## amorphous InGaZnO4 with 6.9 OH per nm², band of the Al-O stretch of O bonded to Al, C and Ga (mixed with the skeletal bend at O bonded to Al, C and Ga; one mode per cell) at the reacting site after the step O-AlMe(OiPr)* + H2O → O-Al(OH)(OiPr)* + CH4 (earlier: AlMe2(OiPr) monomer binds at O-H and loses Me as CH4), 1.2 nm² cell
DFT-PBEsol results
remark: not checked against measurements; one small patch, and a learned potential made the glass; the product may have lower forms; rough, from few k-points
IIR per cell (in-plane, x + y): 92 km/mol

## SiO2(101) (α-cristobalite, 4.9 single silanols/nm²), band of the twist of CH2 bonded to two C (the lower in wavenumber of 2 such; one mode per cell) at the reacting site after the step Ru(chd)(CO)3 → Ru(chd)(CO)2* + CO (chd = 1,3-cyclohexadiene), simulation cell of 1.6 nm²
r2SCAN+rVV10 results
remark: not checked against measurements; the product may have lower forms
IR band intensity per simulation cell (electric field along the surface normal): 4.6 km/mol